First-principles data

orthorhombic Cu1 Ga1 Y1 [Pnma]; DFT (r2SCAN); magnetic moment: 0.0 μB/atom
monoclinic As3 Sb4 Se1 [Pm]; r2SCAN+rVV10; magnetic moment: 0.0 μB/atom